[r2SCAN] InGaZnO4 in the amorphous state, O atom (bonded to 1 In, 1 Ga and 1 Zn; 1.90 Å from the defect) at interstitial H (charge -1; as a hydroxyl; nearest metals Ga at 2.3 Å, Ga at 2.4 Å, Zn at 2.4 Å, In at 2.6 Å and Zn at 2.7 Å) (remark: such values missed their lab check; a learned potential made the glass; it may ionize in a larger cell; metals trap two of the electrons, and in HSE06 such forms are almost never as stable as charge +1; includes a lasting rearrangement of the glass): C_Q (e²qQ/h) of ¹⁷O = 4.48 MHz, quadrupolar asymmetry parameter η_Q = 0.24